First-principles data

amorphous InGaZnO4 (cooled at 270 K/ps), O atom (bonded to 2 In and 2 Zn; to 3 In and 1 Zn without the defect; 2.26 Å from the defect) at an O vacancy holding one H (charge +1; as H on metal; the missing O was bonded to 1 In and 3 Zn; nearest metals Zn at 1.9 Å, Zn at 2.3 Å, In at 2.6 Å, Zn at 2.9 Å and Ga at 3.2 Å) | DFT-r2SCAN (remark: not checked against measurements; a learned potential made the glass; includes a lasting rearrangement of the glass; without the cell's charged background, about 0.2 eV higher per unit of positive charge; with the core hole its sign may differ) | initial-state ΔBE(O 1s) vs. the O mean in the defect-free film: 0.49 eV | initial-state O 1s core-level binding energy shift relative to the same atom in the defect-free structure: 0.60 eV